Within LDA, Ni₃Pt₅Si₄ (#121) (I-42m site ordering, fraction of unlike pairs = 58%) (remark: doubtful: it includes the strain energy of another functional's geometry) is found to have an E − E(I-42m order, 75% unlike pairs) of 24.03 meV/atom.